cubic Tl₄CaCd₃F₁₂ (space group Im-3m) / r2SCAN / me*: 0.57 m0
monoclinic Ca₂MnZrO₆ (space group P2₁/c) / r2SCAN+U shifted to the HSE06 gap / refractive index at 7° from [001] at a wavelength of 589 nm: 2.27 / refractive index at 589 nm for light polarized almost perpendicular to the bc plane: 2.28 / refractive index nb at 589 nm: 2.29